Simulation summary

formula	system	theory	remark	result
outward hopping of F atoms at the stepped (211) facet of Ir	4 F* per cell, areal density 5.5 nm⁻², weakest-binding F emerging from its minimum-energy site ≤ 2.15 Å deep to its minimum-energy surface site, other F* staying adsorbed	BEEF-vdW + harmonic transition-state theory on rescaled rev-vdW-DF2 geometries and vibrations	not checked against measurements; a host atom moved far off its site; metastable, as a structure with a displaced host atom lies lower; the saddle leads to a state with a displaced host atom	log10 of the rate coefficient in 1/s at 200 °C 12.1; log10 of the rate coefficient in 1/s at 300 °C 12.3; log10 of the rate coefficient in 1/s at 400 °C 12.3
amorphous InGaZnO₄ with 6.9 OH groups/nm²	C atom (in C6H14O2Ti; bonded to H, O and 2 C; one of 2 alike) of the adsorbed product of the step O-H* + O-Ti(OiPr)3* → (O)2Ti(OiPr)2* + iPrOH (earlier: Ti(OiPr)4 binds at O-H and loses OiPr as iPrOH), coverage = 0.86/nm2	HSE06 ΔSCF on r²SCAN+rVV10 geometries	its lab check passed, but had no case like this; one small patch, and a learned potential made the glass; the surface is metastable, as it has a lower form; the product may have lower forms	C 1s binding energy (referenced to the vacuum level of the adsorbate-free surface, calibrated to one measured line) 291.39 eV